First-principles data

[BEEF-vdW] barium gold silicide (Ba2AuSi) [R3m, no. 160] (remark: doubtful: it includes the strain energy of another functional's geometry): formation enthalpy = -0.48 eV per atom